Calculated properties

According to GGA-PBEsol, a (101) film of SrRuGa (about 8 Å thick (on the ordered crystal's own axes), with Ge for the outermost Ga) has a N(E) within ~0.2 eV of EF of 0.833 states/eV per atom.

At the GGA-PBEsol level, the (101) surface plane of ordered Ti₂Ge₀.₅Si₀.₅ [#124] (5.8 Å thick film) shows a N(E) within ~0.2 eV of EF of 1.123 states/eV per atom.

According to GGA-PBEsol, NiAu₄ [#87] has a N(E) within ~0.2 eV of EF of 0.488 states/eV per atom.

At the DFT-LDA level, the (112̄0) surface plane of Ti₃VAl₂N₂ [#156] (7.3 Å thick film) shows a N(E) within ~0.2 eV of EF of 0.654 states/eV per atom.

According to GGA-PBEsol, MgScNi [#189] has a N(E) within ~0.2 eV of EF of 0.922 states/eV per atom.

At the r²SCAN level, the (010) surface plane of Ti₃VC₂N₂ [#12] (6.0 Å thick film) (remark: doubtful: the average over energy may be far from the value at the Fermi level itself, and can even change the other way) shows a N(E) within ~0.2 eV of EF of 0.470 states/eV per atom.

At the DFT-LDA level, the (001) surface plane of Hf₂Au₃ [#129] (14.9 Å thick film) shows a N(E) within ~0.2 eV of EF of 1.118 states/eV per atom.

According to GGA-PBEsol, a (100) film of BaMnCoP2 (about 8 Å thick) has a N(E) within ~0.2 eV of EF of 0.654 states/eV per atom, a DOS spin polarization near EF of -40.37 % and a largest atomic spin magnetic moment of 2.732 μ_B.

According to MS0, the (10-10) surface of ScHfP2 [R-3m] (6.4 Å film) has a N(E) within ~0.2 eV of EF of 0.640 states/eV per atom.

According to GGA-PBEsol, the (010) surface plane of TiCo₃Al₂ [#65] (18.3 Å thick film) has a N(E) within ~0.2 eV of EF of 0.629 states/eV per atom, a DOS spin polarization near EF of 10.78 % and a largest atomic spin magnetic moment of 0.224 μ_B.

At the DFT-LDA level, the (100) surface plane of BaRuP [#129] (4.0 Å thick film) (remark: doubtful) shows a N(E) within ~0.2 eV of EF of 1.136 states/eV per atom.

According to r²SCAN, the (101̄1) surface plane of PdAu₂ [#166] (6.1 Å thick film) has a N(E) within ~0.2 eV of EF of 0.517 states/eV per atom.

According to DFT-LDA, the (101̄1) surface plane of Ba₂Au₃ [#166] (12.2 Å thick film) has a N(E) within ~0.2 eV of EF of 0.592 states/eV per atom.

At the HSE level, the (112̄0) surface plane of LaAu₂In [#194] (12.0 Å thick film) shows a N(E) within ~0.2 eV of EF of 0.543 states/eV per atom.

According to r2SCAN+SOC, the (001) surface plane of TiNb₄C₄ [#87] (8.9 Å thick film) (remark: doubtful) has a N(E) within ~0.2 eV of EF of 0.330 states/eV per atom.

At the GGA-PBEsol level, ordered Ba₀.₈Sr₀.₂Au [#123] shows a N(E) within ~0.2 eV of EF of 0.728 states/eV per atom, a VRH shear modulus G of 16.98 GPa, a Hill Young's modulus EH of 44.68 GPa, a C11 of 64.43 GPa, a C12 of 27.53 GPa and a C13 of 30.05 GPa.

At the r²SCAN level, the (001) surface of Co2Ge [P4/nmm] (17.5 Å film) shows a N(E) within ~0.2 eV of EF of 0.723 states/eV per atom, a DOS spin polarization near EF of -38.44 % and a largest atomic spin magnetic moment of 1.641 μ_B.

According to HISS, the (100) surface plane of Mg₄Rh₃Cu [#139] (8.7 Å thick film) has a N(E) within ~0.2 eV of EF of 0.226 states/eV per atom.

At the r²SCAN level, the (110) surface of Ti3Al7 [C2/m] (11.2 Å film) shows a N(E) within ~0.2 eV of EF of 0.463 states/eV per atom.

According to EV93, the (101) surface plane of PdZnIn₄ [#123] (11.1 Å thick film) has a N(E) within ~0.2 eV of EF of 0.435 states/eV per atom.

According to r²SCAN, a (010) film of Nb3WMo2 (about 8 Å thick ({100} on the underlying tetragonal axes), with Ta for the outermost Mo) has a N(E) within ~0.2 eV of EF of 0.935 states/eV per atom.

According to HSE, the (100) surface of TbNi2B2C [I4/mmm] (3.5 Å film) has a N(E) within ~0.2 eV of EF of 0.231 states/eV per atom, a DOS spin polarization near EF of 19.66 % and a largest atomic spin magnetic moment of 5.968 μ_B.

At the r²SCAN level, the (101) surface of Sc5PdGa4 [P4/mmm] (13.0 Å film) shows a N(E) within ~0.2 eV of EF of 0.604 states/eV per atom.

At the r²SCAN level, Ta3Ge2 [P4/mbm] shows a N(E) within ~0.2 eV of EF of 0.500 states/eV per atom.

At the GGA-PBEsol level, the (001) surface plane of florenskyite (TiFeP) (13.4 Å thick film) shows a N(E) within ~0.2 eV of EF of 0.816 states/eV per atom, a DOS spin polarization near EF of -10.56 % and a largest atomic spin magnetic moment of 1.544 μ_B.

According to GGA-PBEsol, a (001)-oriented film of Ta₁₀Nb (≈7-Å-thick layer, film plane {510} in the underlying cubic frame) has a N(E) within ~0.2 eV of EF of 1.005 states/eV per atom.

According to r²SCAN, the (110) surface of Ti5MoZn4 [P4/mmm] (6.7 Å film) has a N(E) within ~0.2 eV of EF of 1.020 states/eV per atom.

At the GGA-PBEsol level, the (100) surface of Zr2Co2Al [P4/mbm] (6.9 Å film) shows a N(E) within ~0.2 eV of EF of 0.822 states/eV per atom.

At the MVS level, the (001) surface of CrNi2 [I4/mmm] (5.3 Å film) shows a N(E) within ~0.2 eV of EF of 1.410 states/eV per atom.

According to BEEF-vdW, Rb₂NbBr₂I₄ [#12] (remark: doubtful: a missing or small moment may come from starting with too little spin, or none) has a N(E) within ~0.2 eV of EF of 1.130 states/eV per atom.

At the HSE12s level, the (100) surface plane of AgSbSe₃ [#12] (20.4 Å thick film) shows a N(E) within ~0.2 eV of EF of 0.451 states/eV per atom.

At the GGA-PBEsol level, Sc₃Ru₂Ni [#123] (remark: doubtful) shows a N(E) within ~0.2 eV of EF of 0.391 states/eV per atom.